Crystal & Symmetry & Case & Method & Remark & Result \\
\hline
K2VBr6 & Fm-3m & (111) surface, 5.9 Å film & r²SCAN+SOC & doubtful: the run may have ended in a false, metastable or unconverged electronic or spin state & density of states within about 0.2 eV of the Fermi level 0.529 states/eV per atom \\
TaHfTiSe6 & P3m1, trigonal & neutral native tantalum interstitial, 36-atom host supercell & rVV10 & - & density of states within about 0.4 eV of the Fermi level 0.487 states/eV per atom \\
Mn2CoIrNi5 & Cm & - & LAK & - & density of states within about 0.4 eV of the Fermi level 0.673 states/eV per atom; spin polarisation near the Fermi level -47.12 %; largest spin moment on one atom 3.701 μB \\
Ag2CuSbSe4 & I-42m & (100) surface, 8.6 Å film & r2SCAN & - & surface energy 0.49 J/m² \\
aluminium diboride & P6/mmm, hexagonal & - & r2SCAN & - & density of states within about 0.4 eV of the Fermi level 0.117 states/eV per atom \\
SiSO & I212121, orthorhombic & - & AM05 & doubtful: it includes the strain energy of another functional's geometry & energy of mixing from SiS2 and SiO2 in the I-42d structure 100.1 meV/atom \\
NiCoFe3Mn & P4mm, tetragonal & (110) facet, 3.5-Å-thick slab & PBEsol+DMFT & - & calculated band gap 0.00 eV \\
6R-tantalum(IV) selenide & - & tin replacing tantalum (site 2 of 2), 1 of 8 replaced & rVV10 & - & substitution energy 2.90 eV \\
Pt3SnS2Se6 & - & 2D sheet & r²SCAN+D3(BJ) & doubtful & electron affinity 4.71 eV \\
SnGa5Fe10 & Immm, orthorhombic & - & PBEsol & - & density 8.678 g/cm³; mean distance to the nearest neighbour 2.501 Å; lattice constant a 7.129 Å; lattice constant b 7.338 Å; lattice constant c 7.505 Å; mean distance from Ga to its 12 nearest neighbours 2.593 Å \\
MnCr2TeO8 & Cmmm & (010) surface, 9.6 Å film & MACE-MPA-0 (machine-learned potential) & not the ground state & surface energy 0.88 J/m² \\
Co7Zr4Ge6 & Im-3m, cubic & neutral zirconium-on-cobalt antisite (6-fold site), 34-atom supercell, referenced to the pure elements & SevenNet-0 (machine-learned potential) & - & formation energy 0.25 eV \\
copper diphosphide & P21/c, monoclinic & (001) facet, 13.7-Å-thick slab & MACE-MPA-0 (machine-learned potential) & - & surface energy 0.89 J/m² \\
Sn2PtIrMn2 & P-4m2, tetragonal & - & HSE06 & - & calculated band gap 0.00 eV \\
ordered In0.25Ga0.75P0.75As0.25 & R3m, rhombohedral & (11-20) facet, 4.0-Å-thick slab & HISS & - & calculated band gap 2.72 eV \\
Cs4HBr3 & Cmmm, orthorhombic & neutral bromine vacancy defect (site 1 of 2), 32-atom host supercell & r2SCAN & - & net spin moment of the cell 1 μB; largest spin moment on one atom 0.017 μB \\